The reaction C2H3O2* + H2 → AcOH + H* at a full inhibitor layer of acetic acid (bound by AcOH → C2H3O2* + ½ H2; 5.6 per nm²) on pristine TiN(100) (surface cell area 1.78 nm²) was studied in optB88-vdW//r2SCAN+rVV10 (remark: r2SCAN+rVV10 missed its lab check on layers' densities and losses; a lower path may exist; the saddle may be that of another motion; the top comes before the co-reactant splits), where its activation barrier (from the adsorbed state) equals 1.23 eV and its transition-state energy (relative to the separated reactants) equals 1.10 eV.

Within HSE06-D3(BJ)//r2SCAN+rVV10, the reaction MoOCl(μ-O)* + H2 → MoHO(μ-O)* + HCl on Si(100)-(2×1), with one H on each dimer atom, carrying the product of Si-H* + MoO2Cl2 → Si-MoO2Cl* + HCl (with one of its O inserted into a bond of the surface) (surface cell area 1.18 nm²) (remark: not checked against measurements; a barrierless path may exist; a lower path may exist; a spin crossing wasn't calculated; the precursor's own reaction is doubtful) is found to have an activation barrier (from the adsorbed state) of 1.36 eV.

The reaction N-H* + MoO2Cl2 → N-MoO2Cl* + HCl on aminated monoclinic HfO2(001), with 3.8 bridging NH2 and 3.8 bridging OH per nm² (1.06 nm² cell) was studied in rev-vdW-DF2//r2SCAN+rVV10 (remark: r2SCAN+rVV10 missed its lab check on barriers; a higher saddle may lie on the way; the slab has a lower form), where its activation barrier (from the adsorbed state) equals 1.09 eV and its transition-state energy (relative to the separated reactants) equals -0.43 eV.

The reaction Ni(dmap)2 → Ni(dmap)* + dmap* (Ni(dmap)2 = bis(1-dimethylamino-2-propoxo)nickel) on bare ruthenium(0001) (surface cell area 1.57 nm²) was studied in RPBE//r2SCAN+rVV10 (remark: r2SCAN+rVV10 missed its lab check on barriers; the adsorbed molecule has a nearly broken bond; the saddle may be that of another motion), where its activation barrier (from the adsorbed state) equals -0.28 eV.